[CCSD(T)//ωB97X-D3(BJ)] gaseous WI5, name: tungsten pentaiodide (remark: not checked against measurements; a ground state's spin is unsure; the ion may have a lower form): adiabatic ionization energy = 7.78 eV
[RPBE + Boltzmann transport] alpha-titanium silicon carbide (remark: the same calculation in r2SCAN missed its lab check): phonon-limited resistivity at 373 K (along a) = 23.3 μΩ cm, phonon-limited resistivity at 373 K (along c) = 31.1 μΩ cm, phonon-limited resistivity at 373 K (averaged over directions) = 25.4 μΩ cm
[r2SCAN with HSE06 band edges] rutile titanium dioxide, Al in an interstitial position, at the chemical-potential limit giving the lowest formation energy, Δμ(Al) = -2.71 eV (elemental reference) (remark: a lower state may be missing; not checked against measurements): formation energy with Fermi level at valence band top (charge +3) = -8.12 eV, formation energy with Fermi level in mid gap = -3.05 eV
[PBEsol + non-self-consistent spin-orbit coupling on rescaled r2SCAN geometries] MoSi2 in I4/mmm, free-standing 0.8 nm diameter [100] nanowire, 12 atoms per repeat, as Mo4Si8, 300 K, current along the wire (remark: not checked against measurements): ballistic conductance = 3.34 G₀, ballistic conductance per cross-sectional area = 0.519 ×10¹⁵ S/m², ratio to the bulk's ballistic conductance per area = 4.43, ratio to the bulk's conductivity (at the same constant relaxation time) = 1.75
[HSE06 on r2SCAN geometries] amorphous InGaZnO4 of low density (5.53 g/cm³), O atom (bonded to 2 In and 2 Zn; 3.39 Å from the defect) at an O vacancy (charge 0; the missing O was bonded to 2 In and 1 Ga; nearest metals In at 1.9 Å, In at 2.0 Å, Ga at 2.9 Å, Zn at 3.9 Å and Zn at 4.0 Å) (remark: such values missed their lab check; a learned potential made the glass): quadrupole coupling C_Q of ¹⁷O = 3.04 MHz
[PBE0-D3(BJ)//ωB97X-D3(BJ)] dissociative electron attachment to gas-phase CuCl(PH3) giving Cu(PH3)⁻ (a weakly bound complex of fragments) + Cl (remark: not checked against measurements): thermochemical threshold energy at 0 K = 4.09 eV
[CCSD(T)//PBE0-D3(BJ)] gas-phase reaction Al(CH3O)Cl2 → AlHCl2 + HCHO (remark: not checked against measurements): reaction enthalpy at 298 K = 212.1 kJ/mol
[scalar-relativistic Hartree-Fock] cadmium–barium neutral-atom pair in isolation, b = 0 trajectory on the lowest electronic state found, as a function of relative translational energy (remark: not checked against measurements): distance of closest approach (at 1000 eV) = 0.738 Å, distance of closest approach (at 3000 eV) = 0.531 Å
[harmonic transition-state theory on optB88-vdW//rev-vdW-DF2] reaction Ru(C6H6)(chd)* → Ru(cyclo[CH2CHCHCHCHCH])(C6H6)* + H* on Ru(0001) precovered with 7.5 H per nm², 1.59 nm² cell, chd: 1,3-cyclohexadiene (remark: the same calculation in rev-vdW-DF2 missed its lab check on clean surfaces' barriers; any barrier to entering the layer is left out; may be too fast, as any rise to the separated fragments isn't counted): log10 of the reaction probability per collision from the gas (300 °C, if the layer doesn't block it) = -0.5
[HSE06 on r2SCAN geometries] non-crystalline In2O3, In atom (bonded to 4 O; to 6 O without the defect; 3.09 Å from the defect) at an O vacancy holding two H (charge 0; as two H on metals; the missing O was bonded to 4 In; nearest metals In at 1.8 Å, In at 2.4 Å, In at 2.5 Å, In at 3.1 Å and In at 3.7 Å) (remark: such values missed their lab check, which had only other elements; a learned potential made the glass): quadrupole coupling C_Q of ¹¹⁵In = 238 MHz
[harmonic transition-state theory on optB88-vdW//rev-vdW-DF2] the reaction AlFI* → AlI* + F* on Al/Ni-terminated NiAl(110) (remark: the same calculation in rev-vdW-DF2 missed its lab check on barriers): log10 of the forward rate constant in s⁻¹ (200 °C) = 5.3, log10 of the forward rate constant in s⁻¹ (300 °C) = 6.6, log10 of the forward rate constant in s⁻¹ (400 °C) = 7.6, log10 of the backward rate constant in s⁻¹ (300 °C, per site at unit coverages) = 12.4
[r2SCAN on HSE06 geometries] 4H-silicon carbide, pair made of H in an interstitial position and P at the Si position, 4H polytype, charge +1, spin 1/2, on the hexagonal site of Si, about C3v symmetry, nucleus: P with 1 H at 1.75 Å and 3 C at 1.77 Å, part of the defect and with the most spin (remark: this charge is never the stable one): net spin on the atom (in its Voronoi cell) = 0.405 electrons